Calculations on ordered Ba1.5Sr1.5SnO (No. 166) with r2SCAN meta-GGA yield a lattice constant a of 7.500 Å, a lattice constant c of 18.46 Å, a density of 5.230 g/cm³, a mean distance to the nearest neighbour of 2.860 Å and a mean distance from Sn to its 12 nearest neighbours of 3.756 Å.
Calculations on a sheet of CdBr2 (R-3m) (4 layers) with optB86b-vdW yield an electron affinity of 4.47 eV.
Calculations on a neutral Se-on-C antisite in Hf2CSe (P63/mmc) (32-atom cell, from the pure elements) with SevenNet-l3i5 (machine-learned potential) yield a defect formation energy of 1.33 eV.
Calculations on Sb_Si in Sc4SiTe3 (No. 139) (substituted fraction x = 1/4) with BEEF-vdW (remark: doubtful: it includes the strain energy of another functional's geometry) yield a substitution energy of -0.71 eV.
With HSE06 hybrid DFT, we obtain for ordered Li3Ta0.5Nb0.5O4 (No. 6) an energy of mixing from Li3NbO4 and Li3TaO4 in the Pmn21 structure of 0.009 meV/atom.
Calculations on a two-dimensional (2D) nanosheet of Ta3TeI7 (No. 186) (1-layer slab) with r2SCAN+D3(BJ) (remark: doubtful) yield a mean electron mass of 1.85 m_e.
With r2SCAN meta-GGA, we obtain for the (10-10) surface of MgIrGe (P-62m) (5.7 Å film) a surface energy of 1.76 J/m2.
Calculations on the (001) surface of pyrite-type GeN2 (Pa-3) (7.0 Å film) with DFT (PBEsol) yield an ionization energy of 4.93 eV.
With HSE06 hybrid DFT, we obtain for a (100) slab of HfMoN2 (No. 62) (13.6-Å-thick slab) (remark: doubtful: it includes the strain energy of another functional's geometry) a surface energy of 3.33 J/m2.
With DFT (PBEsol), we obtain for the (11-20) surface of SrCuBi (R3m) (4.6 Å film) a calculated band gap of 0.00 eV.
Calculations on Mn substituting for Co (site 5 of 7) in Co7Ni2Cu (P3m1) (14.3% Mn) with DFT (PBEsol) yield a lattice constant a of 2.457 Å, a lattice constant c of 19.97 Å, a mean distance from the doped site to its 12 nearest neighbours of 2.431 Å and a change in volume per atom of -0.428 %.
Calculations on a neutral Si vacancy (11-fold site) in Fe2Si3 (P-3m1) (30-atom cell, Si-rich) with HSE06 hybrid DFT (remark: doubtful: it includes the strain energy of another functional's geometry) yield a defect formation energy of 3.03 eV.
Calculations on Y5Ir2In4 (Pbam) with DFT (PBEsol) yield a density of states within about 0.4 eV of the Fermi level of 0.576 states/eV per atom.
Calculations on MgZrN2 (No. 141) with r2SCAN meta-GGA yield a volume of 11.4 Å³/atom.
With HSE06 hybrid DFT, we obtain for the (001) surface of Pt2Ni5 (C2/m) (5.7 Å film) (remark: doubtful: it includes the strain energy of another functional's geometry) a surface energy of 1.78 J/m2.
Calculations on the (110) surface of ScPt2In (P4/mmm) (21.9 Å film) with SCAN+rVV10 yield a density of states within about 0.2 eV of the Fermi level of 0.368 states/eV per atom.